AgCo₂Cu (R3m, rhombohedral) was studied in EAM (force field), where its bulk modulus B_0 equals 138 GPa. Within r2SCAN meta-GGA, AlGaTi (001) (I4₁/amd, tetragonal) (18.0 Å film) is found to have an average nearest-neighbour interatomic distance of 2.693 Å, a film thickness (nucleus to nucleus) of 16.36 Å and a minimum interatomic distance of 2.658 Å. Mn-site Ta in L12 MnPt₃ (Pm3̄m, cubic) (1 in 8) was studied in HSE06 hybrid DFT, where its spin polarization ratio near the Fermi energy equals 5.65 %, its total spin magnetic moment of the cell equals 37.74 Bohr magnetons and its largest on-site spin moment equals 4.393 Bohr magnetons. Within r2SCAN meta-GGA, the (100) surface of NbPd (C2/m) (13.6 Å film) is found to have a WF of 4.32 eV. Within DFT (PBEsol), a neutral Pd-on-Ga antisite in RuPdGa2 (Fm-3m) (32-atom cell) is found to have an electronic DOS in a window of about ±0.4 eV centered on the Fermi energy of 0.390 states/eV per atom. Within MS2, a (0001)-oriented surface of magnesium orthovanadate (Mg₃V₂O₈) (R3̄m, rhombohedral) (4.6 Å film) (remark: doubtful: it includes the strain energy of another functional's geometry) is found to have a surface energy per unit area of 2.13 J/m². Within HSE06 hybrid DFT, BeCdO₂ (110) (I4̄2d, tetragonal) (4.9 Å film) is found to have a theoretical band gap E_g of 3.29 eV. Within r2SCAN meta-GGA, Ge₃Si₄Sn (C2, monoclinic) is found to have an a-axis length of 8.029 Å, a b lattice parameter of 11.35 Å and a unit cell dimension c of 3.998 Å.